Calculated properties

- PBiO5 in C2/c: DFT-PBEsol minimum optical phonon frequency ω_min at the Γ point (imaginary modes negative) 80.05 cm^-1
- HfScCoNi in Amm2: SevenNet-0 (machine-learned potential) formation energy per atom -0.45 eV atom⁻¹
- aluminum tetraoxycarbide (Al4CO4) in Cmc21: hybrid DFT (HSE06) theoretical band-gap energy 5.21 eV
- Sc2HfZn6 in P6/mmm: DFT (r2SCAN) a-axis lattice constant 7.457 angstrom, c-axis length 3.147 angstrom, mass per unit volume 7.240 g/cm^3, average nearest-neighbour interatomic distance 2.634 angstrom
- HgP2 in P63/mmc: r2SCAN+D3(BJ) (remark: without LO-TO splitting) highest phonon wavenumber at q = 0 (without LO–TO splitting) 541 cm^-1
- Cd4PbS4Se in R3m: DFT-PBEsol formation energy per atom -0.54 eV atom⁻¹
- TlPSSe2 in Immm: hybrid DFT (HSE06) theoretical band-gap energy 2.14 eV
- ZrPdCuSn in F-43m: AM05 volume per atom 16.9 Å^3/atom